compound  system  functional  remark  result
SiMe4 adsorbed on amorphous SiO2 with 4.1 OH per nm²  coverage 0.69 per nm², intact  r²SCAN+rVV10  one small patch, and a learned potential made the glass; the surface is metastable, as it has a lower form  surface distortion energy 0.02 eV; adsorbate distortion energy 0.04 eV; interaction energy between the distorted adsorbate and distorted surface -0.69 eV; nonlocal correlation contribution to the adsorption energy (dispersion) -0.40 eV
SiH4 bound to hydroxylated monoclinic ZrO2(-111), areal density of bridging OH 4.5/nm²  adsorbed as the whole molecule, 0.75 per square nanometre  r²SCAN+rVV10  a bond of the surface opens  surface distortion energy 1.46 eV; adsorbate distortion energy 2.49 eV; interaction energy between the distorted adsorbate and distorted surface -4.79 eV; nonlocal correlation contribution to the adsorption energy (dispersion) -0.22 eV; change in zero-point energy upon adsorption 0.12 eV; harmonic wavenumber of the highest-frequency adsorbate mode 2083 cm⁻¹
SiMeCl3 adsorbed on fluorinated monoclinic HfO2(-111), with 18.3 F per nm²  coverage 0.76 per nm², intact  r²SCAN+rVV10  the surface is metastable, as it has a lower form  surface distortion energy 0.04 eV; adsorbate distortion energy 0.01 eV; interaction energy between the distorted adsorbate and distorted surface -0.58 eV; nonlocal correlation contribution to the adsorption energy (dispersion) -0.35 eV
TiF4/anatase-TiO2(101), clean surface  adsorbed as the whole molecule, 0.86 per square nanometre  r²SCAN+rVV10  -  surface distortion energy 0.87 eV; adsorbate distortion energy 1.44 eV; interaction energy between the distorted adsorbate and distorted surface -3.90 eV; nonlocal correlation contribution to the adsorption energy (dispersion) -0.34 eV; change in zero-point energy upon adsorption 0.04 eV; harmonic wavenumber of the highest-frequency adsorbate mode 756 cm⁻¹
MoOCl4 adsorbed on bare α-Al2O3(0001)  coverage 0.73 per nm², intact  r²SCAN+rVV10  partly dissociated, with a bond stretched by over 18%; a bond of the surface opens  surface distortion energy 4.97 eV; adsorbate distortion energy 3.29 eV; interaction energy between the distorted adsorbate and distorted surface -11.08 eV; nonlocal correlation contribution to the adsorption energy (dispersion) -0.47 eV; change in zero-point energy upon adsorption 0.04 eV; harmonic wavenumber of the highest-frequency adsorbate mode 903 cm⁻¹
atomic O adsorbed on fluorinated bixbyite Y2O3(111), with 9.3 F per nm²  adsorbate loading of 0.52 per nm²  r²SCAN+rVV10  one of several forms of this termination  surface distortion energy 0.45 eV; interaction energy between the distorted adsorbate and distorted surface -2.91 eV; nonlocal correlation contribution to the adsorption energy (dispersion) -0.09 eV; change in zero-point energy upon adsorption 0.08 eV; harmonic wavenumber of the highest-frequency adsorbate mode 963 cm⁻¹
NEt3 adsorbed on TiN(111), with a full layer of NH in the places of the next N  adsorbed as the whole molecule, 1.08 per square nanometre  r²SCAN+rVV10  an idealized termination  surface distortion energy 0.02 eV; adsorbate distortion energy 0.03 eV; interaction energy between the distorted adsorbate and distorted surface -0.63 eV; nonlocal correlation contribution to the adsorption energy (dispersion) -0.45 eV
AsCl3 adsorbed on bare Cu(111)  coverage 1.14 per nm², intact  r²SCAN+rVV10  at best metastable, as a reacted form is lower in r2SCAN+rVV10  surface distortion energy 0.04 eV; adsorbate distortion energy 0.15 eV; interaction energy between the distorted adsorbate and distorted surface -1.15 eV; nonlocal correlation contribution to the adsorption energy (dispersion) -0.46 eV; change in zero-point energy upon adsorption -0.01 eV; harmonic wavenumber of the highest-frequency adsorbate mode 347 cm⁻¹
pyridine adsorbed on bare bixbyite In2O3(111)  adsorbed as the whole molecule, 0.56 per square nanometre  r²SCAN+rVV10  -  surface distortion energy 0.20 eV; adsorbate distortion energy 0.03 eV; interaction energy between the distorted adsorbate and distorted surface -1.63 eV; nonlocal correlation contribution to the adsorption energy (dispersion) -0.40 eV
tBuNH2 adsorbed on Ru(0001), with a full layer of H in fcc hollows  adsorbed as the whole molecule, 0.99 per square nanometre  r²SCAN+rVV10  -  surface distortion energy 0.17 eV; adsorbate distortion energy 0.04 eV; interaction energy between the distorted adsorbate and distorted surface -0.80 eV; nonlocal correlation contribution to the adsorption energy (dispersion) -0.43 eV
TiCl4 adsorbed on AlN(10-10) with one OH on each top Al and one H on each top N  adsorbed as the whole molecule, 1.08 per square nanometre  r²SCAN+rVV10  the surface is metastable, as it has a lower form  surface distortion energy 0.74 eV; adsorbate distortion energy 1.51 eV; interaction energy between the distorted adsorbate and distorted surface -3.97 eV; nonlocal correlation contribution to the adsorption energy (dispersion) -0.49 eV; change in zero-point energy upon adsorption 0.02 eV; harmonic wavenumber of the highest-frequency adsorbate mode 424 cm⁻¹
Hf(NEtMe)4 adsorbed on Si(100)-(2×1), with one H on each dimer atom  coverage 0.42 per nm², intact  r²SCAN+rVV10  -  surface distortion energy 0.01 eV; adsorbate distortion energy 0.04 eV; interaction energy between the distorted adsorbate and distorted surface -0.76 eV; nonlocal correlation contribution to the adsorption energy (dispersion) -0.60 eV
Ti(OiPr)4 adsorbed on a free monolayer of MoS2  adsorbed as the whole molecule, 0.72 per square nanometre  r²SCAN+rVV10  -  surface distortion energy 0.00 eV; adsorbate distortion energy 0.06 eV; interaction energy between the distorted adsorbate and distorted surface -1.03 eV; nonlocal correlation contribution to the adsorption energy (dispersion) -0.79 eV
EtOH adsorbed on bare α-MoO3(010)  adsorbed as the whole molecule, 0.77 per square nanometre  r²SCAN+rVV10  -  surface distortion energy 0.03 eV; adsorbate distortion energy 0.01 eV; interaction energy between the distorted adsorbate and distorted surface -0.45 eV; nonlocal correlation contribution to the adsorption energy (dispersion) -0.20 eV
Hf(NMe2)4 adsorbed on 4H-SiC(0001), with one OH on each top Si atom  coverage 1.02 per nm², intact  r²SCAN+rVV10  an idealized termination; at best metastable, as a reacted form is lower in r2SCAN+rVV10  surface distortion energy 0.40 eV; adsorbate distortion energy 0.69 eV; interaction energy between the distorted adsorbate and distorted surface -1.91 eV; nonlocal correlation contribution to the adsorption energy (dispersion) -0.86 eV
AlCl3 adsorbed on bare RuAl(110)  coverage 1.00 per nm², intact  r²SCAN+rVV10  at best metastable, as a reacted form is lower in r2SCAN+rVV10  surface distortion energy 0.23 eV; adsorbate distortion energy 0.90 eV; interaction energy between the distorted adsorbate and distorted surface -3.71 eV; nonlocal correlation contribution to the adsorption energy (dispersion) -0.47 eV; change in zero-point energy upon adsorption 0.01 eV; harmonic wavenumber of the highest-frequency adsorbate mode 471 cm⁻¹